| formula | symmetry | case | method | result |
|---|---|---|---|---|
| orthorhombic Pb3O4 | Pbam | biaxially strained by +0.75% in the (100) plane | LDA | energy relative to the unstrained cell 0.749 meV/atom; mean in-plane stress, positive in tension 1.179 GPa |
| tetragonal NiPtCu8 | P4/m | biaxially strained by -0.8% in the (001) plane | r2SCAN | lattice constant a 5.644 Å; lattice constant c 3.677 Å; density 10.80 g/cm³; mean distance to the nearest neighbour 2.483 Å; shortest distance from Pt to its first shell of neighbours 2.577 Å; longest distance from Pt to its first shell of neighbours 2.596 Å |
| cubic Sn3C5 | P-43m | - | vdW-DF-cx | computed band gap 0.00 eV |
| rhombohedral Al8PAs6Sb | R3m | - | PET-OMat-S (machine-learned potential) | elastic constant C44 33.86 GPa; Poisson's ratio (Hill average) 0.255; Vickers hardness (empirical estimate) 5.749 GPa; longitudinal speed of sound in a polycrystal 5.719 km/s; transverse speed of sound in a polycrystal 3.278 km/s; elastic Debye temperature 376.0 K |